Calculated properties

HSE06 gives Cs4BaI6 [Immm] a calculated minimum direct band gap of 4.58 eV.
r2SCAN predicts that IrAl2Si [P63/mmc] has an E$_{form}$ of -0.49 eV atom⁻¹.
PBEsol against the same mixture gives Cl5 Rb1 Zr1 [C2/m, no. 12] (compare: mixture) a ΔE vs. competing-phase mixture (PBEsol) of 47 meV per atom.
r2SCAN+rVV10 gives Po1 Sn1 Th1 [P4/nmm, no. 129] an E$_{form}$ of -0.95 eV atom⁻¹.
PBEsol gives Sb3 Sc3 Ti2 [P6$_{3}$/mcm, no. 193] a cell volume per atom of 20.3 Å³/atom.
r2SCAN gives Ru2NbIn [Fm-3m] a magnetic moment per atom of 0.00 μB/atom.
HSE06 predicts that K1 Na1 O6 Ta2 [R3, no. 146] has a calculated minimum direct band gap of 3.76 eV.
r2SCAN+rVV10 predicts that Janus SnSeS [P3m1, no. 156] has an E$_{form}$ of -0.47 eV atom⁻¹.
PBEsol gives Hg1 Rh1 Sr2 [Fm$\bar{3}$m, no. 225] (wavelength: 633, thickness: 10) a CIELAB b* of 7, a CIELAB chroma of 7, a solar absorptance of a flat surface of 38 %, a T$_{vis}$ (daylight, 10 nm thick film) of 36 %, a width of the hyperbolic energy window of 0.00 eV and a polarised reflectance contrast ΔR at 633 nm of 0 points.
r2SCAN+D4 gives Cl3 Nb1 O1 [P$\bar{4}$2$_{1}$m, no. 113] a calculated density of 3.04 g/cm^3 and an energy above the convex hull of competing phases of -21 meV per atom. In experiments on Cl3 Nb1 O1 (P42/mnm), the density is 3.05 g/cm³.
r2SCAN gives Br6 Ge1 Pb1 Rb2 [P2$_{1}$, no. 4] an E$_{form}$ of -1.32 eV atom⁻¹.
r2SCAN gives H1 Mg1 Pd3 [Pm$\bar{3}$m, no. 221] a r2SCAN resistivity of a square wire of width 8 nm at 300 K of 38.7 uOhm cm.
r2SCAN gives Bi1 Ga1 O3 [R3c, no. 161] a total (electronic + ionic) dielectric constant of 38.0.
r2SCAN+U gives MgMoF6 [R-3] (remark: the magnetic order is undecided) a magnetic moment per atom of 0.25 μB/atom.
HSE06 gives Au1 I2 K5 O2 [Pbam, no. 55] a calculated band gap of 3.45 eV.
r2SCAN, from the optical spectrum gives Ca1 Pd4 Y3 [Im$\bar{3}$m, no. 229] a plasma frequency of the Drude term of 5.98 eV.